DFT results

RPBE//rev-vdW-DF2 gives MoCp2Cl2 adsorbed on Mo(110) (remark: the same calculation in rev-vdW-DF2 missed its lab check on binding energies; some starts fell apart, so it may be short-lived) a free energy of adsorption with harmonic vibrational contributions at 200 °C and 10 Pa of 0.27 eV, a free energy of adsorption with harmonic vibrational contributions at 300 °C and 10 Pa of 0.55 eV and a free energy of adsorption with harmonic vibrational contributions at 400 °C and 10 Pa of 0.83 eV.